{"formula": "bare Ru(0001) versus methylated amorphous SiO2 (a model of SiOCH), with 2.8 Si-CH3 and 1.4 OH per nm²", "case": "initial uptake of bis(ethylcyclopentadienyl)ruthenium after the inhibitor 1,2-ethanedithiol (100 Pa; a layer with a one-molecule gap in each cell wherever it stays), precursor at 10 Pa", "xc": "transition-state theory on optB88-vdW//r2SCAN+rVV10 (no better than guessing on published processes)", "remark": "r2SCAN+rVV10 missed its lab check on sticking probabilities; first steps on ideal surfaces, not a film's selectivity; one patch of a glass that a learned potential made; the limits are for a further step that takes 1 s or no time; the slab may have a lower form; this approach missed its lab check on selectivity; uptake on Ru(0001) may be too high; uptake on SiOCH may be too high", "log10 uptake-rate ratio, Ru(0001) over SiOCH, at 150 °C (lower bound)": 14.4, "upper limit of the log10 uptake-rate ratio Ru(0001)/SiOCH at 150 °C": 18.1}